C10H12N2O8S2 [P-1] (+1% biaxial strain in the (001) plane) was studied in DFT (LDA), where its theoretical band gap Eg equals 3.1 eV. C5H5Br3GaN [P21/c] was studied in BEEF-vdW, where its theoretical minimum direct energy gap equals 3.537 eV. Within DFT (PBEsol), PdIn [Pm-3m] (+3.6% biaxial strain in the (110) plane) is found to have a volume per atom of 18 Å³/atom. Ni2In-type MnFeGe [P63/mmc] (+1% uniaxial strain along [1-100]) was studied in MACE-MPA-0 (machine-learned potential), where its volume per atom equals 13 Å³/atom. Within PET-OMAD-S (machine-learned potential), LiTaOsSn [F-43m] is found to have a volume per atom of 16 Å³/atom. Within PET-OMat-S (machine-learned potential), PdPt6 [C2/m] is found to have a lowest ω_opt(Γ) (< 0 if imaginary) of 57.55 cm^-1. Within PET-MAD-S 1.6 (machine-learned potential), Ti3TaAl2C2 [P-3m1] is found to have a formation enthalpy of -0.8 eV per atom. Within DFT (PBEsol), Pu2Pt2Sn [P4/mbm] is found to have a formation enthalpy of -0.9 eV per atom. Within DFT (PBEsol), Fe2InGa3Se8 [C2] (spins alternating (001) planes) is found to have a max. atomic spin moment ms of 3.032 μB and an E − EFM (reference started ferromagnetic) of 4.27 meV per Fe atom. Cd5Sn2S7 [C2/m] (at 2 GPa) was studied in DFT (LDA), where its density of states N(E) averaged over approximately EF ± 0.4 eV equals 0.115 states/eV per atom. RhLi7 [Fm-3m] was studied in rSCAN, where its volume per atom equals 16 Å³/atom. C6Al2Cl10N2S4 [P-1] (at 2 GPa) was studied in GLLB-SC (remark: doubtful), where its directionally averaged hole effective mass (harmonic mean) equals 4.717 m_e.